Computed values

rutile titanium dioxide (P4_2/mnm), substitutional phosphorus on the titanium site (P_Ti) | r2SCAN meta-GGA | distance from the P atom to its nearest neighbour, O (charge +1): 1.71 Å | displacement of the P atom from the lattice site (charge +1): 0.01 Å | distance from the P atom to its nearest neighbour, O (charge 0): 1.70 Å | displacement of the P atom from the lattice site (charge 0): 0.04 Å
tetragonal barium titanate, phosphorus interstitial (P_i) | DD-RSH-CAM (remark: the perfect host is probably unstable at 0 K) | distance from the P atom to its nearest neighbour, O (charge +5): 1.51 Å | distance from the P atom to its nearest neighbour, O (charge +3): 1.53 Å | distance from the P atom to its nearest neighbour, O (charge -1): 1.60 Å
monoclinic zirconia, substitutional phosphorus on the oxygen site (P_O), Wyckoff 4e, neighbour shell 3 × Zr + 1 × O, d_avg = 2.21 Å | r2SCAN meta-GGA | distance from the P atom to its nearest neighbour, O (charge +5): 1.58 Å | displacement of the P atom from the lattice site (charge +5): 1.36 Å | distance from the P atom to its nearest neighbour, O (charge +3): 1.65 Å | displacement of the P atom from the lattice site (charge +3): 1.34 Å | distance from the P atom to its nearest neighbour, O (charge +1): 1.76 Å | displacement of the P atom from the lattice site (charge +1): 1.35 Å
triclinic HfZrO4 (HZO) (P-1), substitutional phosphorus on the zirconium site (P_Zr), ordered phase of the alloy | DD-RSH-CAM | distance from the P atom to its nearest neighbour, O (charge +1): 1.52 Å | displacement of the P atom from the lattice site (charge +1): 0.68 Å | distance from the P atom to its nearest neighbour, O (charge -1): 1.62 Å | displacement of the P atom from the lattice site (charge -1): 0.62 Å